tetragonal ZrSiO4 (I41/amd), N on the O site (N(O)), net spin 1 μB at charge +2 and 0 μB at charge +1, in a metastable form at charge +1
functional: DFT (r2SCAN)
remark: one charge is never the lowest (negative U); the same atoms are lower as another defect; from an extrapolated curve; such values missed their lab check
relaxation energy in charge state +2, from the equilibrium geometry of charge state +1: 1.07 eV
HR factor, q = +2, starting at the q = +1 geometry: 19

reaction Rh(EtCp)(chd)* → Rh(cyclo[C(CHCH3)CHCHCHCH])(chd)* + H* on Rh(211) precovered with 7.9 NH per nm², 1.78 nm² cell, chd: 1,3-cyclohexadiene
functional: optB88-vdW//rev-vdW-DF2
remark: the same calculation in rev-vdW-DF2 missed its lab check on clean surfaces' barriers; it binds differently on the clean surface
ΔE_TS relative to the clean surface (gas-phase reference for both): 3.00 eV

hexagonal NbSi2 (P6222), La impurity, rich limits set by the pure elements or spontaneous vacancies, ignoring other compounds
functional: RPBE on r²SCAN geometries
remark: the same calculation in r2SCAN missed its lab check
Q (V_Si mechanism, equilibrium, Nb-rich, from the most stable site): 1.35 eV
activation energy for Si-vacancy-mediated diffusion at equilibrium under Si-rich conditions, referenced to the most stable site: 4.01 eV

Al on Ga's site with added H near the interface of amorphous Al2O3 on β-Ga2O3(-201), 2.3 Å into the β-Ga2O3 from interface 1
functional: hybrid DFT (HSE06)
remark: one site in one model; its depth differs with its charge
total spin magnetic moment (q = +1): 0.00 μB

amorphous oxide of Ga and Zn in the atomic ratio 1:5, Ga atom (bonded to 4 O; 3.62 Å from the defect) at an O vacancy holding one H (charge +1; as H on metal; the missing O was bonded to 2 Ga and 1 Zn; nearest metals Ga at 1.9 Å, Ga at 2.0 Å, Zn at 2.6 Å, Zn at 3.0 Å and Zn at 3.4 Å)
functional: HSE06 on r²SCAN geometries
remark: such values missed their lab check; a learned potential made the glass
nuclear quadrupole coupling constant C_Q of ⁷¹Ga: -16.4 MHz

gas-phase insertion WH2Cp2 + SiF2 → WH(SiHF2)Cp2
functional: ωB97M-V//ωB97X-D3(BJ)
remark: this method missed its lab check on transition metals' reaction enthalpies
ΔH of reaction at 298 K: -181.9 kJ mol⁻¹
reaction Gibbs free energy (T = 100 °C, p = 1 bar): -117.9 kJ mol⁻¹
reaction Gibbs free energy (T = 200 °C, p = 1 bar): -100.3 kJ mol⁻¹
reaction Gibbs free energy (T = 300 °C, p = 1 bar): -82.7 kJ mol⁻¹
reaction Gibbs free energy (T = 400 °C, p = 1 bar): -65.3 kJ mol⁻¹

amorphous In-Ga-Zn oxide (In:Ga:Zn = 4:2:3), O atom (bonded to 2 In and 1 Ga; 3.18 Å from the defect) at an O vacancy with one H 3.5 Å away (charge -1; as H on metal; the missing O was bonded to 3 In and 1 Zn; the metals nearest to the vacant site are In at 1.9 Å, In at 2.2 Å, In at 2.2 Å, In at 2.4 Å and Zn at 2.9 Å)
functional: LAK on r²SCAN geometries
remark: such values missed their lab check; a learned potential made the glass; it may ionize in a larger cell; metals trap two of the electrons, and in HSE06 such forms are almost never as stable as charge +1
¹⁷O quadrupolar coupling constant C_Q: 3.58 MHz

Y2Si2O7 with an amorphous structure, reaction Y-O + NH3 → Y-NH2 + H-O of one molecule with one Y-O bond, lowest found in a search over such bonds
functional: PBE0-D3(BJ) on r²SCAN+rVV10 geometries
remark: the same calculation in r2SCAN+rVV10 missed its lab check on reaction energies; a learned potential made the glass; the search is unsure in glasses with a metal; the attacked bond doesn't fully break
reaction energy relative to the gas-phase molecule and the pristine glass (negative = exothermic): -0.70 eV

baddeleyite-type HfO2, pair made of the H interstitial and an O interstitial (H(i)–O(i)), net spin 1 μB at charge -2 and 0 μB at charge -3, in a metastable form at charge -3
functional: DD-r²SCAN
remark: one charge is never the lowest (negative U); the pair isn't bound at some charges; such values missed their lab check
relaxation energy in charge state -2, from the equilibrium geometry of charge state -3: 2.75 eV

Ti(C6H6)2(ads) on the mixed Si–Ti termination of C54-TiSi2(131) (unit cell edges a < b < c)
functional: detailed balance with unit sticking on optB88-vdW//rev-vdW-DF2
remark: the same calculation in rev-vdW-DF2 missed its lab check on binding energies
log₁₀ of the desorption rate coefficient in s⁻¹ at 200 °C: 1.6
log₁₀ of the desorption rate coefficient in s⁻¹ at 300 °C: 4.1
log₁₀ of the desorption rate coefficient in s⁻¹ at 400 °C: 5.9

homogeneous gas-phase protolytic reaction between Sc(OH)Cl2 and H2O producing Sc(OH)2Cl and HCl
functional: collision-limit rate theory on CCSD(T)//ωB97X-D3(BJ)
remark: the same calculation in ωB97M-V missed its lab check on rates; no saddle was found, and the real rate may be far lower; the pair may be trapped as a complex
decadic logarithm of an upper limit on the reaction rate constant in cm³ per molecule per second at 100 °C in the high-pressure limit: -14.1
decadic logarithm of an upper limit on the reaction rate constant in cm³ per molecule per second at 200 °C in the high-pressure limit: -13.0
decadic logarithm of an upper limit on the reaction rate constant in cm³ per molecule per second at 300 °C in the high-pressure limit: -12.2
decadic logarithm of an upper limit on the reaction rate constant in cm³ per molecule per second at 400 °C in the high-pressure limit: -11.7

B in place of one Ti atom 0.8 Å below the Si/Ti-terminated TiSi(210) surface, axes b < c < a, B relaxes off the site
functional: BEEF-vdW on rescaled rev-vdW-DF2 geometries
remark: the same calculation in rev-vdW-DF2 missed its lab check on pure metals
substitution energy of B for Ti (B referenced to gas-phase BH3 minus 3/2 H2, Ti to solid Ti): 2.23 eV
seg. energy (ref. like site at depth 5.1 Å, negative favors this site): -0.71 eV

adsorbed H2 on Mo(321) (cyclopentadienyl precoverage 2.4 nm⁻²), 1.67 nm² cell
functional: rev-vdW-DF2
remark: the layer has a lower arrangement that the search missed
net QTAIM charge on the adsorbate: -0.23 e
Δφ on adsorption: 0.01 eV
highest adsorbate normal-mode frequency (harmonic approximation): 2215 cm⁻¹

hydrolytic cleavage of the silicon–nitrogen bond of the SiCN model compound Si(OH)3-N(CH3)SiH3 by H2O in an aqueous medium, 3 further explicit waters, in pure water, an alternative to the lowest path found, associative path
functional: ωB97M-V/C-PCM//B3LYP-D4
remark: this method missed its lab check; ωB97M-V's Si-N barriers are far below those from measured etch rates
maximum Gibbs energy rise from the reactants or any minimum to a later transition state at 25 °C: 86.5 kJ mol⁻¹

dissociation of adsorbed Si3H8 into adsorbed SiH3SiHSiH3 and H on the Br-covered, Si-terminated Mo3Si(110) surface (7.4 Br nm⁻²), 1.35 nm² cell
functional: rev-vdW-DF2
remark: the saddle has no imaginary mode on a rigid slab
Si–H distance in the transition state, breaking bond: 2.48 angstrom
net adsorbate charge at the transition state from Bader analysis: -0.37 e
ΔZPE‡ (forward): -0.02 eV

GaAs, pair made of Zn on the Ga site and an As vacancy (Zn(Ga)–V(As)), net spin 0 μB at charge +2 and 1 μB at charge +1
functional: hybrid DFT (HSE06)
remark: one charge is never the lowest (negative U); such barriers missed their lab check, and real ones can be far lower
classical barrier for hole capture at charge state +1 (configuration-coordinate diagram): 0.00 eV
nonradiative hole capture barrier in the Marcus approximation, charge state +1 before capture: 0.00 eV